{"formula": "AgAlSSe(010) surface", "sg": "No. 9", "case": "8.2 Å thin film", "xc": "HSE06", "CBM depth below vacuum [eV]": 3.6}
{"formula": "ScTaC2(11-20) surface", "sg": "No. 166", "case": "4.8 Å thin film", "xc": "PBE", "remark": "doubtful: it includes the strain energy of another functional's geometry", "E_surf [J/m^2]": 3.4}
{"formula": "CoAuAs2S2", "sg": "No. 4", "xc": "PBE", "DOS near E_F (about ±0.4 eV) [states/eV per atom]": 0.520}
{"formula": "SiGe(010) surface", "sg": "No. 25", "case": "d_slab = 13.9 Å, hydrogen termination", "xc": "LDA", "E_vac − E_VBM [eV]": 4.2}